First-principles data

Y6SeO12 (R-3), Mg on Y's site, in equilibrium with the phases into which the crystal would decompose by r2SCAN with HSE06 band edges (remark: further charges may be stable) => formation energy ΔEf with the Fermi level at the center of the bandgap 1.00 eV
As2 O1 Sr4 (I4/mmm), point defect O(As), in the growth environment that most promotes this defect by r2SCAN+rVV10 with HSE06 band edges => formation energy ΔEf with the Fermi level at the center of the bandgap 1.43 eV
C18H18Br2N2 (P21/c), point defect O(N), in equilibrium with the host's decomposition products by r2SCAN+rVV10 with HSE06 band edges => formation energy ΔEf with the Fermi level at the center of the bandgap 0.29 eV
monoclinic SiAs, point defect H(i), in the growth environment that most promotes this defect by r2SCAN+rVV10 with HSE06 band edges => formation energy ΔEf with the Fermi level at the center of the bandgap 1.71 eV
Ba2GeTe2Se2 (P21/m), Al on Ge's site, in the growth that favours it most by r2SCAN+rVV10 with HSE06 band edges (remark: further charges may be stable) => formation energy ΔEf with the Fermi level at the center of the bandgap 0.21 eV
Bi3 O2 S3 (I4/mmm), point defect V(S), Wyckoff position 4e (0, 0, 0.48), at the chemical potential limit most favorable to the defect by r2SCAN+rVV10 with HSE06 band edges => formation energy ΔEf with the Fermi level at the center of the bandgap 0.30 eV
α-Si3N4, point defect C(Si), 6c site at fractional coordinates (0.08, 0.51, 0), growth optimized for forming this defect by r2SCAN with HSE06 band edges => formation energy ΔEf with the Fermi level at the center of the bandgap 4.24 eV
B1 Cu1 Hg2 S4 (I-4), point defect Si(B), in the growth environment that most promotes this defect by r2SCAN with HSE06 band edges (remark: further charges may be stable) => formation energy ΔEf with the Fermi level at the center of the bandgap 0.05 eV
Ge1 Hg2 O4 (Fddd), point defect Ge(i), in equilibrium with the host's decomposition products by r2SCAN+rVV10 with HSE06 band edges (remark: further charges may be stable) => formation energy ΔEf with the Fermi level at the center of the bandgap 3.19 eV
zinc indium selenide Zn3In2Se6 (R3), point defect Sn(In), at (0, 0, 0.5) on Wyckoff site 3a, growth optimized to form this defect by r2SCAN+rVV10 with HSE06 band edges (remark: further charges may be stable) => formation energy ΔEf with the Fermi level at the center of the bandgap 0.37 eV
barium niobium oxide Ba4Nb2O9 (P63/m), point defect V(Ba), 4f site at (1/3, 2/3, 0.14), at the chemical potential limit minimizing the defect formation energy by r2SCAN with HSE06 band edges (remark: further charges may be stable) => formation energy ΔEf with the Fermi level at the center of the bandgap 0.67 eV
H1 I1 Li2 O1 (Pnma), point defect H(i), in the growth environment that most promotes this defect by r2SCAN with HSE06 band edges => formation energy ΔEf with the Fermi level at the center of the bandgap 1.76 eV
copper indium hafnium sulfide CuInHfS4 (Imma), point defect In(Hf), in the growth environment that most promotes this defect by r2SCAN with HSE06 band edges => formation energy ΔEf with the Fermi level at the center of the bandgap 0.23 eV
strontium magnesium hydride Sr2MgH6 (P-3m1), point defect Cr(Mg), in equilibrium with the host's decomposition products by r2SCAN with HSE06 band edges => formation energy ΔEf with the Fermi level at the center of the bandgap 0.32 eV
YGaS3 (Ama2), Pm on Y's site, in the growth that favours it most by r2SCAN+rVV10 with HSE06 band edges => formation energy ΔEf with the Fermi level at the center of the bandgap 0.30 eV
Ba1 Ca2 O9 Si3 (P-1), point defect V(O), 2i site at (0.23, 0.6, 0.88), under the growth conditions most favorable for the defect by r2SCAN with HSE06 band edges (remark: further charges may be stable) => formation energy ΔEf with the Fermi level at the center of the bandgap 1.09 eV